First-principles data

Within r2SCAN shifted to the HSE06 gap, Ca3Al2TiO8 [P2_1, monoclinic] is found to have a refractive index at long wavelengths of 1.90, an electronic permittivity of 3.60, a refractive index at 589 nm of 1.93, a birefringence at long wavelengths of 0.031, a birefringence at 589 nm of 0.034 and a Abbe number of 35. Sc4NS [C2/m, monoclinic] was studied in DFT (r2SCAN), where its volume equals 18.4 Å³/atom.